Task: estimate the DFT-r2SCAN result for Ti3RhAl2N in Fd-3m.
Answer: absorption cross section per unit volume of a small sphere in water from 400 to 700 nm 18 μm²/μm³ and absorption cross section per unit volume of a small sphere in water from 700 to 1350 nm 5.2 μm²/μm³

Q: What does DFT-r2SCAN give for Zr3Ni2AuAl3 in P-62m?
A: The absorption cross section per unit volume of a small sphere in water from 400 to 700 nm is 13 μm²/μm³ and the absorption cross section per unit volume of a small sphere in water from 700 to 1350 nm is 4.3 μm²/μm³.